First-principles data

am-InGaZnO₄, O atom (bonded to 2 In, 1 Ga and 1 Zn; to 1 In, 1 Ga and 1 Zn without the defect; 3.61 Å from the defect) at interstitial H (charge +1; as a hydroxyl; nearest metals Zn at 2.5 Å, Zn at 2.5 Å, In at 2.6 Å, In at 2.8 Å and In at 3.1 Å) | DFT-r2SCAN (remark: such values missed their lab check; a learned potential made the glass; includes a lasting rearrangement of the glass) | C_Q (e²qQ/h) of ¹⁷O 2.65 MHz | asymmetry parameter η of the electric field gradient tensor 0.71